MnGa2S4 (space group I-4) by r2SCAN => ΔE<sub>f</sub> -0.92 eV per atom
Sr2FeCrAsO3 (space group P4/nmm) by r2SCAN => density 5.52 g/cm³, atomisation energy per atom 5.04 eV per atom
Ba<sub>2</sub>VSb<sub>2</sub> (barium vanadium antimonide) (space group Ibam) by r2SCAN+rVV10 => ΔE<sub>f</sub> -0.89 eV per atom
Co<sub>2</sub>FeSe<sub>4</sub> (cobalt iron selenide) (space group C2/m), double counting: fixed, kelvin: 600 by PBEsol+DMFT at 600 K with a fixed double counting => spectral weight on magnetic ions normalised to the total at the poorer edge of the DMFT energy gap, assigned 0 if there is no gap or a broad band sets it 0.0 %
KBaAs (potassium barium arsenide) (space group P6<sub>3</sub>/mmc) by r2SCAN+rVV10 => energy relative to the most stable decomposition products -55 meV per atom
(110) zinc-blende InSb surface (space group F-43m) by r2SCAN => surface energy γ 0.45 J/m^2
SrAcVTcO<sub>6</sub> (space group C2/m) by r2SCAN => V/N 12.5 Å3/atom
Ti<sub>2</sub>N (titanium nitride) (space group P-3m1) by r2SCAN => total magnetic moment per atom 0.15 μ_B/atom